cubic MgZn₃S₄ [P4̄3m] by AFQMC on the volume (with the RPA's size correction) -> equilibrium volume V0 from auxiliary-field QMC 20.48 A^3/atom, relative change in cell volume on going from DFT to auxiliary-field QMC 1.8 %, bulk modulus K calculated with AFQMC 64 GPa